DFT results

Zn2GeSe4 (I-42m) / HSE06 / theoretical band gap 2.52 eV
MgZrN2 (R-3m), ion: Cu, by: interstitial, directions: 1 / HSE06 (on a learned potential's structures, which DFT didn't relax again where its forces were small, with any size correction from that potential's own relaxations, and in HSE06's lattice) / migration barrier for interstitial Cu along the easiest path, by HSE06 0.246 eV